Computed values

U2Al3C4 (space group P63/mmc) by r2SCAN => ρ 8.43 g/cm³
Cu₃Al (space group R3̄m, No. 166) by r2SCAN => ρ 7.40 g/cm³
MgZr₆Bi (space group Amm2, No. 38) by r2SCAN => ρ 7.01 g/cm³
V₄Cr₅ (space group I4/mmm, No. 139) by r2SCAN => ρ 6.73 g/cm³
CeRhSn (space group P6̄2m, No. 189) by r2SCAN => ρ 9.13 g/cm³
C₁₈H₁₂N₂O₄Zn (space group P1̄, No. 2) by r2SCAN+rVV10 => ρ 1.61 g/cm³
K3CrS4 (space group Fmm2) by r2SCAN+rVV10 (remark: elastically unstable) => ρ 2.30 g/cm³
MgCrSi₄O₁₀ (space group P4/ncc, No. 130) by r2SCAN+U => ρ 3.00 g/cm³
AgSbSe₂F₆ (space group C2/c, No. 15) by r2SCAN => ρ 4.57 g/cm³
CaHgPb (space group P6₃/mmc, No. 194) by r2SCAN => ρ 8.70 g/cm³
Pb₄Fe₃O₈Br (space group P4/mmm, No. 123) by r2SCAN+U => ρ 8.25 g/cm³
La2Ru2Cu (space group Immm) by r2SCAN (remark: elastically unstable) => ρ 8.61 g/cm³